{"formula": "TaSn2", "sg": "I4/mcm", "case": "(101) surface, 4.3 Å film", "xc": "PET-OMat-S (machine-learned potential)", "remark": "doubtful: the cells may differ in a second way, such as a distortion that only some of them made, so their differences needn't come from the stated change", "specific surface energy [J/m^2]": 0.9}
{"formula": "MgAg2Cu (100)", "sg": "I-4m2, No. 119", "case": "film thickness 3.9 Å", "xc": "HSE06", "remark": "doubtful: it includes the strain energy of another functional's geometry", "specific surface energy [J/m^2]": 1.0}
{"formula": "NbAlC", "sg": "P4/nmm, No. 129", "xc": "r2SCAN+rVV10", "electronic density of states near the Fermi level (within about 0.2 eV) [states/eV per atom]": 0.453}
{"formula": "Mo2Co2IrSi4", "sg": "Cm, No. 8", "xc": "r²SCAN", "electronic density of states near the Fermi level (within about 0.4 eV) [states/eV per atom]": 0.579, "energy relative to the composition-weighted average of Mo2Co3Si4 and Mo2Ir3Si4 in their Imm2 forms [meV atom⁻¹]": 24.14}
{"formula": "matlockite-type BaFCl (100)", "case": "film thickness 4.4 Å", "xc": "r²SCAN", "average nearest-neighbour interatomic distance [Å]": 2.713, "slab thickness d between the centres of the outermost atoms [Å]": 2.863, "smallest interatomic separation [Å]": 2.545}
{"formula": "Hf5Ga2C3", "sg": "C2/m, No. 12", "case": "Si dopant on a C site (SiC) (site 2 of 2), 1 out of 9", "xc": "optPBE-vdW", "remark": "doubtful: it includes the strain energy of another functional's geometry", "substitutional energy [eV]": 3.2}
{"formula": "YSeO3F (001)", "sg": "P21/c, No. 14", "case": "film thickness 3.5 Å", "xc": "HSE06", "EA [eV]": 2.0}
{"formula": "Hf3RuZn2", "case": "(110)-oriented slab, t ≈ 9 Å, outermost Ru atoms replaced with Mn", "xc": "r²SCAN", "computed bandgap [eV]": 0.0}